{"compound": "monoclinic Ru4Rh2NiAl7", "space_group": "C2/m, no. 12", "system": "under 3 GPa pressure", "method": "r²SCAN", "volume [Å³ per atom]": 13}